At the PBE0@PBE level, an ultrathin sheet of InGaSe₂ (Cm) (1 layer) (remark: doubtful) shows an E_vac − E_VBM of 6.68 eV. According to GGA-PBE, a (010) slab of Al₂GeSiO₇ (Cm) (7.8 Å film) has an E_vac − E_VBM of 7.38 eV.